Computed values

We ran r2SCAN+D3(BJ)-ATM on a neutral Au vacancy (next to 3 Au, 3 In and 6 Pd) in Pd4Au3In2 in C2/m (36-atom cell) and found that its N(E) within ~0.4 eV of EF is 0.345 states/eV per atom.